Computed values

- AlBiGaIn2P3 (space group Cm): HSE06 mean electron mass 0.10 electron masses
- AuInLiY (space group F-43m): TASK mean electron mass 0.46 electron masses
- CuHg2InS3Te (space group P1): HISS+SOC mean electron mass 0.11 electron masses
- Br4Cl2CsLiTe (space group C2): r²SCAN mean electron mass 1.74 electron masses
- ordered Sn0.25Ge0.25Si0.5O2 (space group Cmm2): HSE06 mean electron mass 0.34 electron masses
- ordered AgZnInSe1.5S1.5 (space group P1): r²SCAN mean electron mass 0.12 electron masses
- LiNOTi (space group Pmmn): BLYP (remark: doubtful) mean electron mass 1.01 electron masses
- magnesite (CMgO3) (space group R-3c): GLLB-SC mean electron mass 1.86 electron masses